DFT results

Calculations on V_{Ir}× in Ru2IrCuAl4 (space group P4/mmm, #123) (relative to the pure elements, supercell of 32 atoms) with DFT-r2SCAN yield a formation energy of 2.12 eV.
With DFT-r2SCAN, we obtain for Ba_{Ca}× in ordered Ba0.5Ca0.5 (space group R-3m, #166) (32-atom simulation cell) an average DOS within approximately ±0.4 eV of the Fermi level of 1.401 states/eV per atom.
Calculations on Fe2Co5NiPd4 (space group Cm, #8) with DFT-HSE06 yield a calculated VBM–CBM gap of 0.00 eV.
With DFT-r2SCAN, we obtain for Hf_{Ga}× in full-Heusler HfCo2Ga (relative to the pure elements, supercell of 32 atoms) a formation energy of 0.59 eV.
With MACE-MPA-0 (machine-learned potential), we obtain for Ba2La4Sb3O2 (space group I4/mmm, #139) (remark: without LO-TO splitting) an ω_max(Γ) of 228 cm^-1.
Calculations on V_{O}× (site 3 of 4) in ordered Mg0.875Zn0.125O (space group Pmmm, #47) (32-atom simulation cell) with DFT-HSE06 yield a calculated largest gap near E_F of 3.708 eV and a calculated HOMO-LUMO gap of 3.708 eV.
Calculations on Y10Ga3As3 (space group P-62m) with MACE-MPA-0 (machine-learned potential) yield a bulk modulus of 61 GPa.
Calculations on W_{Mo}× in W2MoAl3N6 (space group P3m1, #156) (relative to the pure elements, supercell of 48 atoms) with DFT-r2SCAN (remark: doubtful: the cells may differ in a second way, such as a distortion that only some of them made, so their differences needn't come from the stated change) yield a formation energy of -0.02 eV.
Calculations on Zr_{V} (site 1 of 2) in monoclinic indium vanadate (space group C2/m, #12) (1-in-4 replacement) with DFT-HSE06 yield a calculated largest gap near E_F of 2.360 eV, a calculated HOMO-LUMO gap of 2.360 eV, a net magnetic moment of the simulation cell (spin only) of 1 Bohr magnetons and a highest spin moment of any atom of 0.502 Bohr magnetons.
With DFT-HSE06, we obtain for a (001) slab of V2W5 (approximately 14 Å thick, {310} in cubic notation, with molybdenum replacing the outermost tungsten) an average DOS within approximately ±0.2 eV of the Fermi level of 0.445 states/eV per atom.
Calculations on KRbLi2Te2 (space group P4mm, #99) with PET-OMat-S (machine-learned potential) yield a volume of 31.8 Å³ per atom.
With PET-OMat-S (machine-learned potential), we obtain for V_{In}× in Cu7In (space group Fm-3m, #225) (In-rich case, periodic cell with 32 atoms) a formation energy of 1.04 eV.
Calculations on the (001) surface of Hf2VC3 (space group I4/mmm) (13.3 Å film) with SCAN+rVV10 yield an electron work function of 3.67 eV.
With WC, we obtain for Zr2CoSi2 (space group C2/m, #12) (remark: doubtful: it includes the strain energy of another functional's geometry) a heat of formation of -0.97 eV/atom.
With DFT-r2SCAN, we obtain for CdZnPb2As4 (space group I-4) a volume of 28.3 Å³ per atom.
With DFT-PBEsol, we obtain for U2Ni12P7 (space group P-6, #174) an average DOS within approximately ±0.4 eV of the Fermi level of 1.022 states/eV per atom and a highest spin moment of any atom of 1.521 Bohr magnetons.
Calculations on the (11-20) surface of HfZrB4 (space group P6/mmm) (7.9 Å film) with WC yield an average DOS within approximately ±0.2 eV of the Fermi level of 0.442 states/eV per atom.
Calculations on As_{O} (5-fold site) in paraelectric barium monoaluminate (1-in-24 replacement) with DFT-r2SCAN yield a lattice parameter along the a axis of 5.275 angstrom, a c-axis length of 9.223 angstrom, an avg. dopant–NN distance (2 neighbors) of 2.370 angstrom and a relative change in volume per atom of 6.565 %.
Calculations on NiAu4Cu5 (space group P4/mmm, #123) with BEEF-vdW yield an average DOS within approximately ±0.2 eV of the Fermi level of 0.352 states/eV per atom.
With MACE-MPA-0 (machine-learned potential), we obtain for Hf5Zr3Pt2Cu2 (space group Cm, #8) a heat of formation of -0.46 eV/atom.
With r2SCAN-L, we obtain for the titanium monoselenide (11-20) surface (space group P-6m2, #187) (8.4 Å slab) an average DOS within approximately ±0.2 eV of the Fermi level of 0.689 states/eV per atom.
Calculations on N_{i}× in TaPt9Ga2 (space group P4/mmm, #123) (24-atom simulation cell) with v2-sregTM yield an average DOS within approximately ±0.4 eV of the Fermi level of 0.449 states/eV per atom.
Calculations on Cu_{Ni} in MgTiNi4 (space group F-43m, #216) (1-in-16 replacement) with DFT-HSE06 yield an average DOS within approximately ±0.4 eV of the Fermi level of 0.533 states/eV per atom.
With DFT (LDA), we obtain for MgScIr4Ga2 (space group P4/mmm, #123) an average DOS within approximately ±0.4 eV of the Fermi level of 0.218 states/eV per atom.
Calculations on the YScRhPt (110) surface (space group P4mm, #99) (11.7 Å slab) with PET-OMAD-S (machine-learned potential) yield a surface formation energy of 1.22 J/m².
Calculations on the Ni3Sn-type UPt3 (0001) surface (5.0 Å slab) with DFT-HSE06 (remark: doubtful) yield an electron work function of 4.63 eV.
Calculations on the barium bismuth oxyborate (110) surface (space group C2/m, #12) (9.5 Å slab) with DFT-HSE06 yield a surface formation energy of 0.63 J/m².
Calculations on scheelite-type SrMoO4 (space group I41/a) with revPBE0 yield a calculated largest gap near E_F of 5.997 eV and a calculated HOMO-LUMO gap of 5.997 eV.
With DFT-r2SCAN, we obtain for the AcGaF6 (11-20) surface (space group R-3m, #166) (3.6 Å slab) a calculated VBM–CBM gap of 6.81 eV.
With DFT-r2SCAN, we obtain for the (101) surface of YV2Al4 (space group I4/mmm) (8.2 Å film) an average nearest-neighbor distance ⟨d_NN⟩ of 2.570 angstrom, a film thickness measured between the outermost atomic centers of 6.571 angstrom and a minimum distance between any two atoms of 2.220 angstrom.
With DFT-r2SCAN, we obtain for the ZrPdIn2 (110) surface (space group P4/mmm, #123) (9.1 Å slab) an average nearest-neighbor distance ⟨d_NN⟩ of 2.842 angstrom, a film thickness measured between the outermost atomic centers of 7.034 angstrom and a minimum distance between any two atoms of 2.737 angstrom.
With BEEF-vdW, we obtain for the MgHg2Se3 (010) surface (space group Imm2, #44) (12.9 Å slab) a CBM depth below vacuum of 5.08 eV.